First-principles data

| Crystal | Space group | System | Functional | Remark | Result |
|---|---|---|---|---|---|
| NiAgAsCl | R3m | - | DFT-PBE | - | DOS within ~0.2 eV of EF 0.630 states/eV per atom; average vF 3.186 10⁵ m/s |
| Se | C2/m | - | r2SCAN+rVV10 | doubtful | DOS within ~0.2 eV of EF 0.105 states/eV per atom |
| GeP2Te4 | I-4m2 | under an applied pressure of 4 GPa | DFT-PBEsol | doubtful | DOS within ~0.2 eV of EF 0.526 states/eV per atom |
| W3Zr2N5 | R-3m | on the lattice of Nb3Zr2N5 | DFT-PBEsol | - | DOS within ~0.2 eV of EF 0.477 states/eV per atom |
| AgTi | P4/nmm | cell parameters taken from TiCd | WC | - | DOS within ~0.2 eV of EF 0.697 states/eV per atom |
| Zn2AuMn3 | Cmmm | - | r2SCAN+rVV10 | - | DOS within ~0.2 eV of EF 0.434 states/eV per atom; spin polarisation in the vicinity of the Fermi level -24.64 %; largest atomic spin magnetic moment 3.825 μB |
| In2RhLi | Fm-3m | - | vdW-DF-cx | - | DOS within ~0.2 eV of EF 0.378 states/eV per atom; average vF 8.870 10⁵ m/s; G_Hill 38.15 GPa; Young's modulus (Voigt–Reuss–Hill average) 100.8 GPa; C11 115.6 GPa; C12 83.13 GPa |
| VNbHf2Si4 | Pmmm | cell parameters taken from Ti2NbVSi4 | DFT-PBE | - | DOS within ~0.2 eV of EF 0.515 states/eV per atom |
| Cu3S2 | P4mm | - | DFT (r2SCAN) | - | DOS within ~0.2 eV of EF 0.640 states/eV per atom |
| NiAs-type TiSb | - | - | DFT-PBE | - | DOS within ~0.2 eV of EF 0.900 states/eV per atom; average vF 2.519 10⁵ m/s |
| NiPtCo2Si4 | Pm | ε_biax = -1.5% in the (001) plane, all other strains zero | WC | - | DOS within ~0.2 eV of EF 0.249 states/eV per atom |
| Sn5C4Ge | Imm2 | - | DFT-PBEsol | - | DOS within ~0.2 eV of EF 0.089 states/eV per atom |
| TiPdAgAl | F-43m | - | SCAN | - | DOS within ~0.2 eV of EF 0.497 states/eV per atom; average vF 2.528 10⁵ m/s |
| BiLi2AsO6 | P4/m | under an applied pressure of 6 GPa | revPBE | doubtful | DOS within ~0.2 eV of EF 0.086 states/eV per atom |
| NiPdGeSi | Pm | - | RPBE | - | DOS within ~0.2 eV of EF 0.293 states/eV per atom |
| Ni2Zr3CoSi3 | P3m1 | - | DFT-PBE | doubtful | DOS within ~0.2 eV of EF 0.571 states/eV per atom |